Q: What does r2SCAN+rVV10 give for C17H13ClFNO3 (P-1, #2)?
A: The ⟨V_Bader⟩(C) is 9.4 Å³, the ⟨V_Bader⟩(H) is 6.3 Å³, the ⟨V_Bader⟩(O) is 16.1 Å³, the ⟨V_Bader⟩(N) is 11.6 Å³, the ⟨V_Bader⟩(Cl) is 27.9 Å³ and the ⟨V_Bader⟩(F) is 15.5 Å³.

Q: What does r2SCAN+rVV10 give for Cm2TeS2 (P-3m1, #164)?
A: The Cm 6d orbital occupancy per atom is 1.9, the Cm 5f orbital occupancy per atom is 7.1, the centre of the filled Cm 5f band with respect to the valence band maximum is -2.80 eV, the tellurium 5s occupation number per atom is 1.7, the tellurium 5s band centre (filled states only, valence band top at zero) is -10.19 eV and the tellurium 5p occupation number per atom is 4.6.

Task: estimate the r2SCAN+rVV10 result for Sn3TeSe6 (P2_1/m, #11).
Answer: tin 5s occupation number per atom 1.7, Sn 5s-band center vs. EF (occupied states) -6.31 eV, tin 5p occupation number per atom 1.9, tellurium 5s occupation number per atom 1.9, Te 5s-band center vs. EF (occupied states) -12.02 eV and tellurium 5p occupation number per atom 3.2

Q: What does r2SCAN give for Ta2V3Mo3 (Immm, #71)?
A: The lightness in the CIE L*a*b* color space is 82, the a* coordinate in CIELAB color space is 0.00, the b* value is 3 and the chroma in the CIE L*a*b* colour space is 3.